When In3Ga2N5 (space group C2/m, monoclinic) is calculated with HSE06, the mean distance from the In site to its 6 nearest neighbours is 2.286 Å. We ran r2SCAN+D3(BJ) on In2SSeTe (space group Pm, monoclinic) and found that its mean distance from the In site to its 6 nearest neighbours is 2.945 Å. We ran r²SCAN on HfIn5N6 (space group C2/m, monoclinic) and found that its mean distance from the In site to its 6 nearest neighbours is 2.370 Å.